Ti6WIr5 [Cmmm]
functional: hybrid DFT (HSE06)
DOS within ~0.4 eV of E$_{F}$: 0.606 states/eV per atom

InGa$_{3}$TeSe$_{3}$ [Cm]
functional: r²SCAN+D4
ΔE$_{f}$: -0.6 eV per atom

fcc copper, vanadium on a lattice site, 3.7% V substitution
functional: DFT (r2SCAN)
unit-cell parameter a: 3.592 angstrom
average nearest-neighbor distance at the 12-coordinate dopant site: 2.559 angstrom
lattice volume change on a per-atom basis: 1.430 %

ZrTi$_{2}$MoN$_{2}$ [P2/m], substitutional C on the N site (next to 4 Ti and 2 Zr), substituted fraction x = 1/8
functional: DFT (r2SCAN)
DOS within ~0.4 eV of E$_{F}$: 0.496 states/eV per atom

GaSBr [Pmn2$_{1}$], two-dimensional (2D) nanosheet, 2 ML
functional: HISS+SOC
ionization potential: 7.8 eV

SiGe$_{2}$Sb$_{3}$Te$_{9}$ [Cm]
functional: N12
remark: doubtful: it includes the strain energy of another functional's geometry
ΔE$_{f}$: 0.0 eV per atom

HfSn$_{3}$S$_{6}$Se$_{2}$ [P3m1]
functional: Hartree-Fock
theoretical largest gap near E$_{F}$: 6.883 eV
theoretical highest occupied to lowest unoccupied eigenvalue gap: 6.883 eV

IrAlO$_{4}$ (100) surface [Cmmm], 9.3 Å slab
functional: DFT (r2SCAN)
mean NN distance: 1.850 angstrom
slab thickness between the outermost nuclei: 8.797 angstrom

CoNiSi$_{4}$ [Pmmn], substitutional Cu on the Co site, substituted fraction x = 1/4
functional: DFT (r2SCAN)
DOS within ~0.4 eV of E$_{F}$: 0.173 states/eV per atom

CaAgCu$_{2}$Ni$_{2}$ [Imm2]
functional: SevenNet-0 (machine-learned potential)
V/N: 15 Å³/atom

Ti$_{5}$Hf$_{2}$C$_{2}$N$_{5}$ [P$\bar{1}$], substitutional S on the N site (next to 6 Ti), substituted fraction x = 1/10
functional: r²SCAN-L
remark: doubtful: it includes the strain energy of another functional's geometry
ΔE$_{sub}$: 2.0 eV

A15 Nb$_{3}$Au, substitutional Bi on the Nb site, substituted fraction x = 1/24
functional: DFT (r2SCAN)
unit-cell parameter a: 5.242 angstrom
average nearest-neighbor distance at the 14-coordinate dopant site: 3.110 angstrom
lattice volume change on a per-atom basis: 1.465 %

dimagnesium carbide (Mg$_{2}$C) [Fm$\bar{3}$m], (111) face, 18.8 Å slab
functional: hybrid DFT (HSE06)
mean NN distance: 2.343 angstrom
slab thickness between the outermost nuclei: 17.21 angstrom
shortest nearest-neighbor distance: 2.339 angstrom

LaAg$_{2}$Sn$_{2}$ [I4/mmm]
functional: r²SCAN+SOC
V/N: 25 Å³/atom

Ti$_{6}$PtIn [Pm$\bar{3}$]
functional: DFT (r2SCAN)
DOS within ~0.4 eV of E$_{F}$: 1.107 states/eV per atom

Mo$_{2}$S$_{3}$Te [C2/m], neutral Mo vacancy (next to 4 S and 2 Te), 24-atom supercell, elemental reference states
functional: optB86b-vdW
remark: doubtful: it includes the strain energy of another functional's geometry
E$_{form}$: 4.7 eV

Ti$_{2}$NiPd$_{3}$Si$_{2}$Ge$_{2}$ [C2]
functional: DFT (r2SCAN)
ΔE$_{f}$: -0.5 eV per atom

Y$_{8}$GaSe$_{4}$S$_{3}$ [R$\bar{3}$m], substitutional Cl on the Se site (site 2 of 2), substituted fraction x = 1/8
functional: DFT (r2SCAN)
ΔE$_{sub}$: 1.0 eV

La6NiSn2 [Fm-3m]
functional: DFT-LDA
remark: doubtful: it includes the strain energy of another functional's geometry
ΔE$_{f}$: -0.4 eV per atom

ZrNb$_{2}$N$_{3}$ [R32], neutral C in an interstitial position, 48-atom supercell, elemental reference states
functional: DFT (PBEsol)
E$_{form}$: 4.7 eV

BiRu$_{3}$O$_{6}$ [R3], substitutional Pb on the Ru site (site 2 of 3), substituted fraction x = 1/9
functional: DFT (r2SCAN)
unit-cell parameter a: 5.629 angstrom
c lattice constant: 13.21 angstrom
average nearest-neighbor distance at the 6-coordinate dopant site: 2.365 angstrom
lattice volume change on a per-atom basis: 5.111 %

thallium astatide (TlAt) [Fm$\bar{3}$m]
functional: hybrid DFT (HSE06)
ΔE$_{f}$: -0.9 eV per atom

TiMo$_{3}$Te$_{8}$ [Cm], substitutional Cl on the Te site (site 1 of 4), substituted fraction x = 1/16
functional: r²SCAN+SOC
remark: doubtful: it includes the strain energy of another functional's geometry
ΔE$_{sub}$: -1.6 eV

In$_{5}$Cl$_{3}$I$_{2}$ [C2/m]
functional: DFT (PBEsol)
remark: doubtful: it relaxed to a cell whose proportions differ from the given one's by over 8%
ΔE$_{f}$: -0.7 eV per atom